First-principles data

MS0 predicts that MgNi3Ag2 in P-3m1 has a formation enthalpy of 0.2 eV/atom.
DFT-PBEsol predicts that rhombohedral Co2Ge2STe3 in R3m has a volume per atom of 21 Å^3/atom.
DFT-r2SCAN gives anti-K2NiF4-type Ca4P2O a second-order elastic constant C33 of 130.9 GPa, a second-order elastic constant C44 of 43.55 GPa, a polycrystalline Poisson's ratio ν (Hill average) of 0.208, a polycrystalline longitudinal sound velocity of 7.104 km/s, a polycrystalline transverse sound velocity of 4.312 km/s and an elastic-constant Debye temperature TD of 508.2 K.
vdW-DF2 predicts that LiTlS in P4/nmm has a formation enthalpy of -1.0 eV/atom.
DFT-HSE06 predicts that tetragonal SrYAl4 in I-4m2 has a lowest zone-center optical phonon frequency (negative if imaginary) of 94.57 cm-1.
DFT-r2SCAN predicts that rhombohedral HfRu2Al in R-3m has an electronic DOS in a window of about ±0.4 eV centered on the Fermi energy of 0.789 states/eV per atom and a highest zone-center phonon frequency of the computed cell of 290.9 cm-1.
DFT-HSE06 predicts that tetragonal Cs2K2OAt2 in I4/mmm (on the lattice of Cs2Rb2OAt2) has a calculated smallest direct gap of 2.162 eV.
DFT-PBEsol predicts that monoclinic V4Ni in C2/m (-3% biaxial strain in the (001) plane) has a volume per atom of 12 Å^3/atom.
DFT-r2SCAN gives tetragonal AlYPd2 in P4/mmm a crystal density of 7.798 g cm⁻³, a mean nearest-neighbour distance of 2.753 Å, an a of 3.155 Å, a lattice constant c of 7.030 Å and an average Al-site bond length (8 nearest neighbors) of 2.654 Å.
evGW@r2SCAN predicts that InGaS2Se in Cmc21 (-2.25% uniaxial strain along [010]) has a calculated energy band gap of 2.7 eV.
DFT-PBEsol gives tetragonal ZrTa2Ga4 in I4/mmm an electrical resistivity at 300 K of 36 uOhm cm.
DFT-r2SCAN predicts that MnPt8 in I4/mmm (+4.5% shear strain between [100] and [001]) has a lowest zone-center optical phonon frequency (negative if imaginary) of 92.19 cm-1.
DFT-r2SCAN predicts that orthorhombic Ta2AuAl in Cmm2 (on the lattice of Ta2AuZn) has an electrical resistivity at 300 K of 26 uOhm cm.
DFT-PBEsol gives orthorhombic IrNi5 in Cmmm (-0.75% biaxial strain in the (010) plane) (remark: without LO-TO splitting) a highest-frequency Γ mode without LO–TO splitting of 287 cm-1.
DFT-PBEsol predicts that orthorhombic Hf3VSi4 in Pmmm (remark: without LO-TO splitting) has a highest-frequency Γ mode without LO–TO splitting of 363 cm-1.
DFT-PBEsol predicts that Ba2ZnSeO6 in Fm-3m (+2.4% biaxial strain in the (001) plane, other dimensions held) has a lowest zone-center optical phonon frequency (negative if imaginary) of 70.48 cm-1.
SevenNet-l3i5 (machine-learned potential) gives tetragonal Hf2CO in I4_1/amd a second-order elastic constant C44 of 84.41 GPa, a polycrystalline Poisson's ratio ν (Hill average) of 0.315, a polycrystalline longitudinal sound velocity of 5.547 km/s, a polycrystalline transverse sound velocity of 2.885 km/s and an elastic-constant Debye temperature TD of 419.8 K.
DFT-PBEsol predicts that CdZn2S3 in P63mc (remark: without LO-TO splitting) has a highest-frequency Γ mode without LO–TO splitting of 342 cm-1.
r2SCAN-L predicts that rhombohedral nickel(II) telluride in R-3m (-2% uniaxial strain along [1-100]) has an electronic DOS in a window of about ±0.2 eV centered on the Fermi energy of 0.687 states/eV per atom and a ⟨vF⟩ of 4.895 10⁵ m/s.
DFT (LDA) gives orthorhombic ordered Sn0.25Ge0.75O2 in Cmmm a formation enthalpy of -2.0 eV/atom.
PET-OMat-S (machine-learned potential) predicts that monoclinic SrPb5Te6 in C2/m has a volume per atom of 36 Å^3/atom.
r2SCAN-L gives cubic Mg6Zn2N in Fm-3m an electronic DOS in a window of about ±0.2 eV centered on the Fermi energy of 0.328 states/eV per atom.
SOGGA predicts that RuAl in Pmmn has an electronic DOS in a window of about ±0.2 eV centered on the Fermi energy of 1.031 states/eV per atom and a ⟨vF⟩ of 3.234 10⁵ m/s.
RPA@r2SCAN gives triclinic W3Te2S4 in P1 a formation enthalpy of -0.7 eV/atom.
DFT-PBEsol predicts that tetragonal Sc6Ir3RuTl2 in I4mm has a formation enthalpy of -0.7 eV/atom.
DFT-PBEsol predicts that orthorhombic InGa3Al2P6 in C222 has a static dielectric constant of 12.
DFT-r2SCAN predicts that tetragonal CuCd2GaS4 in I-4 has a conduction-band effective mass of 0.14 m₀.
DD-RSH-CAM predicts that ZrGeO4 in I41/a (-1.6% biaxial strain in the (100) plane) has a calculated energy band gap of 7.3 eV.
MACE-MPA-0 (machine-learned potential) gives orthorhombic niobium disilicide in Cmcm (+2.4% biaxial strain in the (001) plane) (remark: without LO-TO splitting) a highest-frequency Γ mode without LO–TO splitting of 333 cm-1.
DFT-PBEsol predicts that triclinic Ag4Zn2Si2Se5S3 in P1 (remark: doubtful) has a ⟨ε∞⟩ of 7.722 and an isotropically averaged refractive index n(λ → ∞) of 2.779.
DFT-HSE06 gives tetragonal MnZn3Te4 in P-42m (+1.6% biaxial strain in the (110) plane) a volume per atom of 31 Å^3/atom.
DFT (LDA) predicts that cubic LiPdIn2 in Fm-3m has an electronic DOS in a window of about ±0.2 eV centered on the Fermi energy of 0.245 states/eV per atom and a ⟨vF⟩ of 10.80 10⁵ m/s.